Computed values

Compound, Space group, Functional, Result
Rb2S5, #19, r²SCAN+rVV10 and r²SCAN, "maximum longitudinal piezoelectric modulus e 0.01 C m⁻²; max. longitudinal piezo coefficient d 0.8 pC/N; hydrostatic piezoelectric strain coefficient (magnitude) 0.0 pC/N; maximum thickness-mode electromechanical coupling coefficient k_t² 0.0 %; k²_max (thickness-shear mode) 0.4 %; max. e31,f (clamped film) 0.08 C m⁻²"
BaSr3Sn2, Pmc21, r2SCAN, maximum longitudinal piezoelectric modulus e 0.16 C m⁻²; max. longitudinal piezo coefficient d 5.2 pC/N; largest shear component of the piezoelectric strain tensor 8.3 pC/N; hydrostatic piezoelectric strain coefficient (magnitude) 1.5 pC/N; largest longitudinal piezoelectric voltage constant 22.1 mV m/N; maximum thickness-mode electromechanical coupling coefficient k_t² 0.2 %
melilite-type MnBa2Si2O7, -, r²SCAN+U and HSE06, maximum longitudinal piezoelectric modulus e 0.03 C m⁻²; max. longitudinal piezo coefficient d 0.3 pC/N; largest shear component of the piezoelectric strain tensor 2.9 pC/N; hydrostatic piezoelectric strain coefficient (magnitude) 0.0 pC/N; largest longitudinal piezoelectric voltage constant 4.2 mV m/N; maximum thickness-mode electromechanical coupling coefficient k_t² 0.0 %
InMg2AgTe4, #121, r²SCAN+rVV10 and r²SCAN, maximum longitudinal piezoelectric modulus e 0.13 C m⁻²; max. longitudinal piezo coefficient d 3.6 pC/N; largest shear component of the piezoelectric strain tensor 6.6 pC/N; hydrostatic piezoelectric strain coefficient (magnitude) 0.0 pC/N; largest longitudinal piezoelectric voltage constant 44.9 mV m/N; maximum thickness-mode electromechanical coupling coefficient k_t² 0.3 %
Ba4In6O13, Iba2, r2SCAN, maximum longitudinal piezoelectric modulus e 0.44 C m⁻²; max. longitudinal piezo coefficient d 4.5 pC/N; largest shear component of the piezoelectric strain tensor 8.2 pC/N; hydrostatic piezoelectric strain coefficient (magnitude) 0.2 pC/N; largest longitudinal piezoelectric voltage constant 31.6 mV m/N; maximum thickness-mode electromechanical coupling coefficient k_t² 0.8 %
Ca2Ru2O7, Ima2, r²SCAN and HSE06, maximum longitudinal piezoelectric modulus e 0.59 C m⁻²; max. longitudinal piezo coefficient d 2.1 pC/N; largest shear component of the piezoelectric strain tensor 3.3 pC/N; hydrostatic piezoelectric strain coefficient (magnitude) 1.4 pC/N; largest longitudinal piezoelectric voltage constant 7.9 mV m/N; maximum thickness-mode electromechanical coupling coefficient k_t² 0.4 %
Rb2S3, Cmc21, r²SCAN+rVV10 and r²SCAN, maximum longitudinal piezoelectric modulus e 0.06 C m⁻²; max. longitudinal piezo coefficient d 4.4 pC/N; largest shear component of the piezoelectric strain tensor 13.7 pC/N; hydrostatic piezoelectric strain coefficient (magnitude) 0.8 pC/N; largest longitudinal piezoelectric voltage constant 87.6 mV m/N; maximum thickness-mode electromechanical coupling coefficient k_t² 0.2 %
Ag2InBSe4, I-4, r2SCAN, "maximum longitudinal piezoelectric modulus e 0.36 C m⁻²; hydrostatic piezoelectric strain coefficient (magnitude) 0.0 pC/N; max. e31,f (clamped film) 0.64 C m⁻²"